Calculated properties

We ran HISS on As on Si's site next to interstitial H in 4H-SiC (P63mc) (on the hexagonal site of Si, net spin 0 μB at charge +2 and 1 μB at charge +1, in a metastable form at charge +1) (remark: one charge is never the lowest (negative U); the pair isn't bound at some charges; from an extrapolated curve; such values missed their lab check) and found that its relaxation energy (charge +1, from the geometry of charge +2) is 1.52 eV. We ran r2SCAN on a substitutional Cu impurity at the Ga site (Cu_Ga) in cubic GaP (spin-polarized, total moment 1 μB at charge state -1 and 0 μB at charge state -2) (remark: such values missed their lab check) and found that its relaxation energy (charge -1, from the geometry of charge -2) is 0.10 eV, its Huang Rhys factor (charge -1, from the geometry of charge -2) is 4.7, its effective phonon energy (charge -1, along the -1/-2 configuration coordinate) is 17 meV, its relaxation energy (charge -2, from the geometry of charge -1) is 0.11 eV, its Huang Rhys factor (charge -2, from the geometry of charge -1) is 5.0 and its effective phonon energy (charge -2, along the -1/-2 configuration coordinate) is 18 meV. When a H–Mg defect pair (H_i–Mg_Hf) in monoclinic HfO2 (spin-polarized, total moment 1 μB at charge state 0 and 0 μB at charge state -1) is calculated with r2SCAN (remark: one charge is never the lowest (negative U); from an extrapolated curve; such values missed their lab check), the relaxation energy (charge 0, from the geometry of charge -1) is 0.96 eV and the Huang Rhys factor (charge 0, from the geometry of charge -1) is 34. We ran HSE06 on an interstitial H atom (H_i) in α-quartz GeO2 (No. 152) (spin-polarized, total moment 0 μB at charge state +1 and 1 μB at charge state 0) (remark: one charge is never the lowest (negative U); from an extrapolated curve; such values missed their lab check) and found that its relaxation energy (charge 0, from the geometry of charge +1) is 2.17 eV and its Huang Rhys factor (charge 0, from the geometry of charge +1) is 89. When a vacancy–Na defect pair (V_O–Na_Zn) in wurtzite ZnO (spin-polarized, total moment 0 μB at charge state +1 and 1 μB at charge state 0) is calculated with DD-r2SCAN (remark: one charge is never the lowest (negative U); from an extrapolated curve; such values missed their lab check), the relaxation energy (charge 0, from the geometry of charge +1) is 1.08 eV and the Huang Rhys factor (charge 0, from the geometry of charge +1) is 60. We ran DD-r2SCAN on a P–Bi defect pair (P_Ge–Bi_Ge) in diamond-cubic Ge (No. 227) (spin-polarized, total moment 1 μB at charge state +1 and 0 μB at charge state 0) (remark: one charge is never the lowest (negative U); it has rearranged away from the named sites; from an extrapolated curve; such values missed their lab check) and found that its relaxation energy (charge +1, from the geometry of charge 0) is 0.61 eV and its relaxation energy (charge 0, from the geometry of charge +1) is 0.39 eV. We ran DD-r2SCAN on a Pt–In defect pair (Pt_Si–In_Si) in c-Si (spin-polarized, total moment 0 μB at charge state +1 and 1 μB at charge state 0) (remark: such values missed their lab check) and found that its relaxation energy (charge +1, from the geometry of charge 0) is 0.12 eV, its Huang Rhys factor (charge +1, from the geometry of charge 0) is 10, its effective phonon energy (charge +1, along the +1/0 configuration coordinate) is 12 meV, its relaxation energy (charge 0, from the geometry of charge +1) is 0.13 eV, its Huang Rhys factor (charge 0, from the geometry of charge +1) is 11 and its effective phonon energy (charge 0, along the +1/0 configuration coordinate) is 12 meV. When a H–vacancy defect pair (H_i–V_In) in indium gallium zinc oxide InGaZnO4 (No. 10) (cation-ordered model, 6-fold O-coordinated In site, mean neighbour distance 2.19 Å, spin moment 1 μB at charge -1 and 0 μB at charge -2) is calculated with r2SCAN (remark: from an extrapolated curve; such values missed their lab check), the relaxation energy (charge -1, from the geometry of charge -2) is 0.43 eV and the Huang Rhys factor (charge -1, from the geometry of charge -2) is 11.